compound, symmetry, system, theory, remark, result
ZnHgTe2, #160, "(11-20) surface, 8.8 Å film", HSE, -, electron affinity (EA) 3.59 eV
FeW2B2, #71, "(100) surface, 9.5 Å film", GGA-PBE, doubtful, D(E) averaged from about 0.2 eV below to about 0.2 eV above EF 0.718 states/eV per atom; spin polarisation of the electronic states near the Fermi level -20.76 %; largest local spin magnetic moment μ_spin 2.354 μB